At the HSEsol level, Cs2AgCuBr6 (C2/m) shows a magnetization M of 0.00 μB/atom.